1. Nb(110) with a terrace Cl coverage of 4.9 nm⁻², etch step *NbCl3 + *Cl → NbCl4(g) (the Nb is an adatom, and takes Cl from the terrace), lateral cell area of 1.23 nm²: RPBE//r²SCAN+rVV10 (remark: not checked against measurements; the open-shell product is less sure) overall barrier height with desorption, max(Ej − Ei) for state j after state i 2.37 eV